[PET-MAD, in a cluster expansion on structures that the potential relaxed and DFT didn't] orthorhombic Ti2TaB4 in Pmm2, pair: Ta Ti: E_ord (MLIP-CE) = 21 meV atom⁻¹